Within r2SCAN+U, monoclinic Mg2NiO3 (C2/m) is found to have an elastic constant C44 of 122 GPa, an elastic constant C55 of 122 GPa, an elastic constant C66 of 128 GPa, an elastic constant C15 of 7.7 GPa, an elastic constant C25 of -7.9 GPa and an elastic constant C35 of 0.1 GPa.

trigonal LaScPd2Ge2 (P-3m1) was studied in DFT (r2SCAN), where its elastic constant C11 equals 212 GPa, its elastic constant C12 equals 94.5 GPa, its elastic constant C13 equals 56.2 GPa, its elastic constant C33 equals 154 GPa, its elastic constant C44 equals 44.2 GPa and its elastic constant C14 equals 13.9 GPa.

monoclinic Fe5Si3O12 (Cc) was studied in r2SCAN+U, where its elastic constant C11 equals 265 GPa, its elastic constant C12 equals 113 GPa, its elastic constant C13 equals 112 GPa, its elastic constant C22 equals 251 GPa, its elastic constant C23 equals 128 GPa and its elastic constant C33 equals 250 GPa.

Within r2SCAN+rVV10, monoclinic RbHg3Br7 (C2/m) is found to have an elastic constant C11 of 17.8 GPa, an elastic constant C12 of 10.4 GPa, an elastic constant C13 of 10.8 GPa, an elastic constant C22 of 21.7 GPa, an elastic constant C23 of 8.3 GPa and an elastic constant C33 of 35.6 GPa.

Within DFT (r2SCAN), orthorhombic Ba2Ir3As4 (Fmmm) is found to have an elastic constant C44 of 11.0 GPa, an elastic constant C55 of 23.9 GPa and an elastic constant C66 of 30.4 GPa.

monoclinic vanadium(IV) telluride (C2/m) was studied in r2SCAN+rVV10, where its elastic constant C44 equals 26.6 GPa, its elastic constant C55 equals 15.2 GPa, its elastic constant C66 equals 29.1 GPa, its elastic constant C15 equals -2.4 GPa, its elastic constant C25 equals -5.8 GPa and its elastic constant C35 equals -12.3 GPa.

Within DFT (r2SCAN), tetragonal RuCuZn2 (P4/mmm) is found to have an elastic constant C11 of 272 GPa, an elastic constant C12 of 96.6 GPa, an elastic constant C13 of 152 GPa, an elastic constant C33 of 220 GPa, an elastic constant C44 of 125 GPa and an elastic constant C66 of 64.3 GPa.

Within DFT (r2SCAN), BaRhSbO6 (P312) is found to have an elastic constant C11 of 197 GPa, an elastic constant C12 of 105 GPa, an elastic constant C13 of 52.9 GPa, an elastic constant C33 of 103 GPa, an elastic constant C44 of 32.6 GPa and an elastic constant C15 of 15.6 GPa.